Calculated properties

We ran HSE06 on the (112̄0) surface plane of Al₃NiCoRh (P3m1, #156) (4.1 Å film) and found that its calculated Eg is 0.00 eV.

When the (100) surface of U2TlSe6 (Immm) (3.9 Å film) is calculated with PBEsol+SOC, the calculated Eg is 0.00 eV.

We ran GW (G0W0@PBEsol) on CaAg2Se2 (P-3m1) and found that its calculated Eg is 1.16 eV.

When zirconium disulfide (Fd3̄m, #227) is calculated with HSE06, the calculated Eg is 1.24 eV. Experimentally, ZrS2 (phase not stated) has a band gap of 1.7 eV (bulk).